Computed values

Q: What does r²SCAN give for the (Li_Ga + Li_i) complex in wurtzite gallium(III) nitride (space group P6_3mc) (most favourable atomic arrangement for each defect charge) (remark: not checked against measurements)?
A: The relaxation volume (charge +1, Fermi level at the valence band top) is 5.5 Å³, the relaxation volume (charge +1, Fermi level at the conduction band bottom) is 11.2 Å³, the slope of the formation energy with tensile biaxial strain in the (001) plane (charge +1, Fermi level at the valence band top) is -155 meV/%, the slope of the formation energy with tensile strain under uniaxial stress along [100] (charge +1, Fermi level at the valence band top, minimum over orientations) is -68 meV/% and the slope of the formation energy with tensile strain under uniaxial stress along [100] (charge +1, Fermi level at the valence band top, maximum over orientations) is -44 meV/%.

Q: What does r²SCAN give for Mo_Sn in rutile stannic oxide (most favourable atomic arrangement for each defect charge) (remark: not checked against measurements)?
A: The relaxation volume (charge +1, Fermi level at the valence band top) is -4.1 Å³ and the relaxation volume (charge +1, Fermi level at the conduction band bottom) is 4.5 Å³.

Q: What does HSE06 give for the (Bi_Ge + P_Ge) complex in diamond-cubic germanium (space group Fd-3m) (most favourable atomic arrangement for each defect charge)?
A: The relaxation volume (charge 0) is 11.1 Å³, the slope of the formation energy with tensile biaxial strain in the (001) plane (charge 0) is -65 meV/%, the slope of the formation energy with tensile strain under uniaxial stress along [110] (charge 0, minimum over orientations) is -56 meV/% and the slope of the formation energy with tensile strain under uniaxial stress along [110] (charge 0, maximum over orientations) is -8 meV/%.

Q: What does DD-r²SCAN give for Ca on Zr's site next to N on O's site in monoclinic ZrO2 (space group P21/c) (in its lowest form at each charge) (remark: not checked against measurements)?
A: The relaxation volume (charge +1, Fermi level at the valence band top) is 11.3 Å³ and the relaxation volume (charge +1, Fermi level at the conduction band bottom) is 11.6 Å³.

Q: What does r²SCAN give for interstitial C next to a vacancy of Al in Al3Ti (space group I4/mmm) (vacancy on the 2b Al site, D022 structure) (remark: another form has nearly the same energy)?
A: The relaxation volume (256-site supercell) is 3.0 Å³, the distance from the defect atom to the nearest Ti atom is 2.00 Å, the distance from the C defect atom to the center of the vacant site is 1.88 Å and the Bader charge of the C defect atom is -2.66 e.

Task: estimate the DD-r²SCAN result for the (Sr_Hf + H_i) complex in baddeleyite-type hafnia (most favourable atomic arrangement for each defect charge) (remark: the pair may not be bound; not checked against measurements).
Answer: relaxation volume (charge -3, Fermi level at the valence band top) 19.3 Å³, relaxation volume (charge -3, Fermi level at the conduction band bottom) 15.6 Å³, slope of the formation energy with tensile biaxial strain in the (001) plane (charge -3, Fermi level at the valence band top) -304 meV/% and slope of the formation energy with tensile strain under uniaxial stress along [100] (charge -3, Fermi level at the valence band top) -203 meV/%

Q: What does DD-r²SCAN give for the (Mg_Al + Ti_Al) complex in wurtzite aluminum nitride (space group P6_3mc) (most favourable atomic arrangement for each defect charge) (remark: not checked against measurements)?
A: The relaxation volume (charge -1, Fermi level at the valence band top) is 9.7 Å³, the relaxation volume (charge -1, Fermi level at the conduction band bottom) is 2.7 Å³, the slope of the formation energy with tensile biaxial strain in the (001) plane (charge -1, Fermi level at the valence band top) is -390 meV/%, the slope of the formation energy with tensile strain under uniaxial stress along [100] (charge -1, Fermi level at the valence band top, minimum over orientations) is -142 meV/% and the slope of the formation energy with tensile strain under uniaxial stress along [100] (charge -1, Fermi level at the valence band top, maximum over orientations) is -133 meV/%.

Q: What does DD-r²SCAN give for the (B_Si + C_Si) complex in beta-silicon carbide (most favourable atomic arrangement for each defect charge) (remark: not checked against measurements)?
A: The relaxation volume (charge +1, Fermi level at the valence band top) is -12.4 Å³, the relaxation volume (charge +1, Fermi level at the conduction band bottom) is -12.7 Å³, the slope of the formation energy with tensile biaxial strain in the (001) plane (charge +1, Fermi level at the valence band top, minimum over orientations) is 232 meV/%, the slope of the formation energy with tensile biaxial strain in the (001) plane (charge +1, Fermi level at the valence band top, maximum over orientations) is 271 meV/%, the slope of the formation energy with tensile strain under uniaxial stress along [110] (charge +1, Fermi level at the valence band top, minimum over orientations) is 67 meV/% and the slope of the formation energy with tensile strain under uniaxial stress along [110] (charge +1, Fermi level at the valence band top, maximum over orientations) is 178 meV/%.

Task: estimate the DD-r²SCAN result for the (Al_Si + Ti_Hf) complex in hafnium orthosilicate (space group I4_1/amd) (most favourable atomic arrangement for each defect charge) (remark: not checked against measurements).
Answer: relaxation volume (charge 0) -1.4 Å³

Q: What does HSE06 give for Rh_Ga in 3C-gallium(III) phosphide (most favourable atomic arrangement for each defect charge) (remark: not checked against measurements)?
A: The relaxation volume (charge +1, Fermi level at the valence band top) is -3.6 Å³, the relaxation volume (charge +1, Fermi level at the conduction band bottom) is -6.8 Å³, the slope of the formation energy with tensile biaxial strain in the (001) plane (charge +1, Fermi level at the valence band top, minimum over orientations) is -15 meV/%, the slope of the formation energy with tensile biaxial strain in the (001) plane (charge +1, Fermi level at the valence band top, maximum over orientations) is 41 meV/%, the slope of the formation energy with tensile strain under uniaxial stress along [110] (charge +1, Fermi level at the valence band top, minimum over orientations) is -43 meV/% and the slope of the formation energy with tensile strain under uniaxial stress along [110] (charge +1, Fermi level at the valence band top, maximum over orientations) is 29 meV/%.

Task: estimate the r²SCAN result for the (Ga_Hf + Y_Zr) complex in ordered Hf0.5Zr0.5O2 (space group Pc) (ordered phase of the alloy, minimum-energy defect configuration at each q) (remark: the pair may not be bound; not checked against measurements).
Answer: relaxation volume (charge -2, Fermi level at the valence band top) 6.8 Å³, relaxation volume (charge -2, Fermi level at the conduction band bottom) 2.6 Å³, slope of the formation energy with tensile biaxial strain in the (001) plane (charge -2, Fermi level at the valence band top) -98 meV/% and slope of the formation energy with tensile strain under uniaxial stress along [100] (charge -2, Fermi level at the valence band top) -3 meV/%

Task: estimate the r²SCAN result for Sb on B's site in cubic BAs (space group F-43m) (in its lowest form at each charge) (remark: not checked against measurements).
Answer: relaxation volume (charge 0) 25.5 Å³, slope of the formation energy with tensile biaxial strain in the (001) plane (charge 0) -344 meV/%, slope of the formation energy with tensile strain under uniaxial stress along [110] (charge 0, minimum over orientations) -198 meV/% and slope of the formation energy with tensile strain under uniaxial stress along [110] (charge 0, maximum over orientations) -141 meV/%